Calculated properties

| Compound | Space group | Theory | Remark | Energy of mixing from PbSnCl4 and PbGeCl4 in the R-3m structure [meV/atom] |
|---|---|---|---|---|
| Pb2SnGeCl8 | P2/m | PBEsol0 | doubtful: it includes the strain energy of another functional's geometry | 2.612 |